DFT results

Cl3F5Sn2 in C2/c | DFT-r2SCAN | theoretical density 2.93 g/cm3 | crystal binding energy relative to isolated atoms 3.54 eV/atom
BBe3N3 in P6_3/mmc | DFT-r2SCAN | electronic contribution to the dielectric constant from r2SCAN 4.21
BiRh4Sc3Te3Ti in P-43m | r²SCAN+rVV10 | average volume per atom 20.3 Å³ per atom
B5Hf2LiMg in R-3m | DFT-r2SCAN | degree of elongation of the equilibrium particle shape 1 | equilibrium crystal shape (ECS) flatness 7.1 | surface area fraction of the dominant form on the equilibrium crystal shape 78 % | weighted surface energy of the Wulff shape 0.83 J/m² | formation energy of a 5 nm nanoparticle -0.620 eV/atom | degree of sphericity of the equilibrium crystal habit 0.53
(001)-oriented MnNi2 surface in C2/m | DFT-r2SCAN | surface energy σ 2.23 J/m²
K2NaO5Ru in P3_1 | DFT-r2SCAN | average volume per atom 15.7 Å³ per atom
Nb14O28Sr5 in P-6 | DFT-r2SCAN | heat of formation -2.76 eV/atom
K3NdO8V2 in P2_1/m | DFT-r2SCAN | average volume per atom 15.8 Å³ per atom
(010)-oriented K2PPt8 surface in Amm2, alternative termination | DFT-r2SCAN | surface energy σ 1.23 J/m²
N8Ti7U in Fm-3m | DFT-r2SCAN | net spin moment 0.09 Bohr magnetons per atom
Ni3(BO3)2 in Pnnm, ion: Cu, by: interstitial, directions: 1 | HSE06 (on a learned potential's structures, which DFT didn't relax again where its forces were small, with any size correction from that potential's own relaxations, and in HSE06's lattice) | copper interstitial migration energy along the most favorable pathway (HSE06) 1.29 eV
InSbTeZn in Pmn2_1 | DFT-r2SCAN | shear modulus μ 23 GPa | elastic modulus 59 GPa